DFT results

- tantala (#8), neutral point defect Ta_i, 42-atom cell: DFT (r2SCAN) greatest distance moved by any host atom 1.052 Å
- AlGaNAs (#156), neutral point defect As_Ga, 36-atom cell: DFT (PBEsol) greatest distance moved by any host atom 0.430 Å
- WMoSe2Te2 (P3m1), neutral W interstitial, under +2.25% of biaxial strain in the (0001) plane, 24-atom cell: rev-vdW-DF2 greatest distance moved by any host atom 0.445 Å
- wurtzite magnesium telluride, neutral point defect Te_i, 36-atom cell: DFT (PBE) greatest distance moved by any host atom 1.507 Å
- rock-salt tin monoselenide, neutral point defect O_i, 32-atom cell: DFT (PBEsol) greatest distance moved by any host atom 0.339 Å
- 2H-molybdenum disulphide (#194), neutral point defect Li_i, 24-atom cell: rev-vdW-DF2 greatest distance moved by any host atom 0.093 Å
- zinc(II) selenide (#181), neutral point defect Se_i, 24-atom cell: DFT (PBE) greatest distance moved by any host atom 1.189 Å
- hP12-WB2 (P63/mmc), neutral B interstitial, 48-atom cell: DFT (PBEsol) greatest distance moved by any host atom 0.069 Å
- Si5C3Ge2 (#8), neutral point defect Ge_Si (site 3 of 3), 30-atom cell: DFT (PBEsol) greatest distance moved by any host atom 0.082 Å
- ZrHf3O8 (#115), neutral point defect V_O (site 1 of 4), 48-atom cell: DFT (PBEsol) greatest distance moved by any host atom 0.100 Å
- MgCd2ZnO4 (Pm), neutral O interstitial, 32-atom cell: DFT (PBEsol) greatest distance moved by any host atom 0.890 Å
- gamma-germanium(IV) nitride (#227), neutral point defect Li_i, 28-atom cell: DFT (PBEsol) greatest distance moved by any host atom 0.257 Å
- Zr3HfO8 (#25), neutral point defect V_O (site 1 of 6), 24-atom cell: DFT (PBEsol) greatest distance moved by any host atom 0.190 Å
- MoSiC2 (#186), neutral point defect Cu_i, 32-atom cell: DFT (PBE) greatest distance moved by any host atom 0.789 Å
- B4AlNSb4 (#8), neutral point defect Li_i, 30-atom cell: DFT (r2SCAN) greatest distance moved by any host atom 0.853 Å
- Sn2SiGe3 (P3m1), neutral Ge interstitial, 24-atom cell: DFT (PBEsol) greatest distance moved by any host atom 1.846 Å
- GaIn3P4 (#215), neutral point defect O_i, 32-atom cell: DFT (r2SCAN) greatest distance moved by any host atom 0.477 Å
- Ga2InP3 (#156), neutral point defect H_i, 24-atom cell: DFT (r2SCAN) greatest distance moved by any host atom 0.500 Å
- Ge3C (#156), neutral point defect Ge_i, 32-atom cell: DFT (PBE) greatest distance moved by any host atom 1.704 Å
- SnSiC2 (#186), neutral point defect Cu_i, 32-atom cell: DFT (PBEsol) greatest distance moved by any host atom 0.124 Å
- Ga3As2Sb (#156), neutral point defect F_i, 36-atom cell: DFT (PBE) greatest distance moved by any host atom 0.260 Å
- TiSrO2Se (#99), neutral point defect V_O, 30-atom cell: DFT (PBEsol) greatest distance moved by any host atom 0.344 Å
- W2NbC2N (#156), neutral point defect C_i, 24-atom cell: DFT (LDA) (remark: doubtful: the result may have an error that comes from the set-up or the analysis) greatest distance moved by any host atom 1.607 Å
- tungsten(VI) oxide (#129), neutral point defect V_O (next to 1 W), 32-atom cell: DFT (PBE) greatest distance moved by any host atom 0.402 Å